DFT results

CaScLi₂Ga₂ (space group P3̄m1), +4.5% biaxial strain parallel to (0001) by BEEF-vdW (remark: doubtful: the pseudopotential, basis or grid may have caused an error; without LO-TO splitting) => highest phonon wavenumber at q = 0 (without LO–TO splitting) 312 cm⁻¹
TiAuAl (space group F4̄3m) by LDA (remark: without LO-TO splitting) => highest phonon wavenumber at q = 0 (without LO–TO splitting) 286 cm⁻¹